Calculations on Sc<sub>2</sub>GaN<sub>3</sub> (#71) with PBE yield an ε(0) of 111.0.
With PBE, we obtain for wurtzite AlN (keeping the GaN lattice) a computed smallest valence-to-conduction band gap at the same k-point of 3.554 eV. As measured, unstrained AlN (P63mc) has a band gap of 5.9 eV.
Calculations on ordered In<sub>0.25</sub>Ga<sub>0.75</sub>Se<sub>0.5</sub>S<sub>0.5</sub> (#156) (under biaxial strain of +2% in the (0001) plane) with LDA yield a computed electronic band gap of 0.43 eV.
With PET-OMat-S (machine-learned potential), we obtain for MoSb2 (Pnnm) (+1.6% biaxial strain in the (001) plane) a mean atomic volume of 25.2 A^3/atom.
With r2SCAN, we obtain for a sheet of GaTe an average two-dimensional elastic modulus E<sub>2D</sub> of 64.41 N/m.
Calculations on CsSbO<sub>2</sub> (#15) with SevenNet-0 (machine-learned potential) yield a mean atomic volume of 25.2 A^3/atom.
With PBEsol, we obtain for La<sub>2</sub>MgGe<sub>3</sub>Si<sub>3</sub> (#38) a formation energy per atom of -0.33 eV atom⁻¹.
With LDA, we obtain for Fe<sub>3</sub>NiB<sub>2</sub> (#42) (under biaxial strain of -1% in the (001) plane) a magnetization M of 0.66 Bohr magnetons per atom.